Calculated properties

When ScBN₂(001) (#12) (slab thickness = 9.8 Å) is calculated with DFT-r2SCAN (remark: doubtful: the gap is so narrow that the bands may be crossed or inverted), the theoretical band gap is 0.1 eV.
We ran DFT-HSE06 on Cd₄ZnSeTe₄(010) (#8) (slab thickness = 6.7 Å) and found that its theoretical band gap is 2.3 eV.
When Ti₂TaIr(110) (#123) (slab thickness = 8.7 Å) is calculated with HSE03, the theoretical band gap is 0.0 eV.
When TiPd3Zn2 (P4/mmm) is calculated with DFT (LDA), the theoretical band gap is 0.0 eV.
When the (010) facet of NaNiO₂ (sodium nickelate) (#59) (slab thickness = 6.8 Å) is calculated with DFT-HSE06 (remark: doubtful: the run may have ended in a false, metastable or unconverged electronic or spin state), the theoretical band gap is 1.0 eV.
We ran DFT-HSE06 on TiAuTl (#216) and found that its theoretical band gap is 0.6 eV.
We ran DFT-r2SCAN on Fe₁₂PdPt₃ (#229) and found that its theoretical band gap is 0.0 eV.
When Nb₂MoZn(110) (#123) (slab thickness = 9.2 Å) is calculated with DFT-HSE06, the theoretical band gap is 0.0 eV.
We ran DFT-HSE06 on TaSi₂C₃(110) (#36) (slab thickness = 14.7 Å) and found that its theoretical band gap is 0.0 eV.
We ran DFT-r2SCAN on In₂V₂O₇ (#12) and found that its theoretical band gap is 0.3 eV.
When MgScGa(10-10) (#194) (slab thickness = 4.1 Å) is calculated with DFT-PBEsol, the theoretical band gap is 0.0 eV.
When a slab cut parallel to the (110) plane of Pt₃Pd₂ (around 8 Å thick, {100} surface in the parent cubic setting) is calculated with DFT-HSE06, the theoretical band gap is 0.0 eV.
We ran DFT-HSE06 on a slab cut parallel to the (110) plane of Au₂Al (thickness ~10 Å, Ag replacing the outermost Au atoms) and found that its theoretical band gap is 0.0 eV.
We ran r²SCAN+SOC on SrHfPt(100) (#129) (slab thickness = 9.3 Å) and found that its theoretical band gap is 0.0 eV.
We ran DFT-PBEsol on BaRhPdSb₂ (#129) and found that its theoretical band gap is 0.0 eV.
We ran HSE12s on TaSiGe₂ (#115) and found that its theoretical band gap is 0.0 eV.